Computed values

## LaNiAsO [P4/nmm, no. 129]
GGA-PBE results
heat of formation: -1.88 eV/atom

## Ni3ZnB2 [C2/m]
r²SCAN results
heat of formation: -0.29 eV/atom

## KIr2P2 [I4/mmm, no. 139]
GGA-PBE results
heat of formation: -0.65 eV/atom

## Pt3Cd [Cmmm, no. 65]
GGA-PBE results
heat of formation: -0.19 eV/atom